Q: What does HSE give for the (1 0 1̄) facet of Rb₂PaF₇ in C2/c (terminated by F over Rb, from the bulk band edges)?
A: The ionization potential (IP) is 9.1 eV.

Q: What does r2SCAN+U give for the (1 1 1̄) facet of KMnF₄·H₂O in C2/c (terminated by H over K)?
A: The surface energy σ is 0.2 J/m².

Task: estimate the r2SCAN with HSE06 band edges result for the point defect N_Se in ordered Cd₀.₂Zn₀.₈Se in I4̄m2 (Wyckoff position 4f (0, 0.5, 0.65), growth conditions most favorable for the defect).
Answer: energy of formation for net charge +1 with the electron chemical potential at the VBM 3.48 eV, energy of formation for net charge 0 with the electron chemical potential at the VBM 3.06 eV and energy of formation for net charge -1 with the electron chemical potential at the VBM 3.14 eV

Q: What does HSE give for Zn on Ga's site next to a vacancy of Ga in zinc-blende GaP in F-43m (remark: the host may rearrange around Zn_Ga–v_Ga(-2); Zn_Ga–v_Ga can rearrange into a lower defect)?
A: The E(-2/-3) - E_VBM is 1.14 eV and the E_CBM - E(-2/-3) is 1.10 eV.